Q: What does HSE06 give for substitutional Zn on the Si site in zinc-blende GeSi (atoms exchanged with reservoirs of the pure elements) (remark: not checked against measurements)?
A: The formation energy with Fermi level in mid gap is 1.31 eV, the most stable charge with Fermi level in mid gap is -1 e, the formation energy with Fermi level at valence band top (charge 0) is 1.55 eV, the formation energy with Fermi level at valence band top (charge -1) is 1.86 eV and the formation energy with Fermi level at valence band top (charge -2) is 2.45 eV.